DFT results

- Hf(OEt)4 adsorbed on hydroxylated monoclinic ZrO2(-111), with 4.5 bridging OH per nm², coverage 0.56 per nm², intact: r²SCAN+rVV10 (remark: not checked against measurements; counts from the monomer, though the vapour can be largely dimers; a bond of the surface opens) adsorption energy (negative if bound) -4.26 eV
- polar orthorhombic (Pca21) ZrO2 with La on 6.25% of the cation sites and compensating vacancies on 1.56% of the O sites, (001) growth plane, -1% biaxial strain, disorder represented by a single quasi-random Zr30La2O63 supercell: PBEsol (remark: not checked against measurements) lattice constant a 5.231 Å, lattice constant b 5.025 Å, lattice constant c 5.152 Å